{"formula": "scandium monosilicide", "sg": "Cmcm", "case": "no deviation from stoichiometry", "xc": "PBEsol + transition-state theory with r2SCAN vibrations", "remark": "the same calculation in r2SCAN missed its lab check on diffusion in compounds; a lower path may exist", "activation energy for net-transport (not tracer) diffusion of Sc along the a axis at 300 °C [eV]": 4.50, "log10 of the mass-transport (non-tracer) diffusion coefficient of Sc along the a axis in cm²/s at 100 °C": -61.2, "log10 of the mass-transport (non-tracer) diffusion coefficient of Sc along the a axis in cm²/s at 300 °C": -40.0, "log10 of the mass-transport (non-tracer) diffusion coefficient of Sc along the a axis in cm²/s at 400 °C": -34.1}